Calculations on NaAgS (space group P4/nmm) with r2SCAN yield a formation enthalpy of -0.73 eV/atom.